DFT results

When KIBr4 (I4/mcm) is calculated with r²SCAN+rVV10, the energy of formation is -0.72 eV per atom.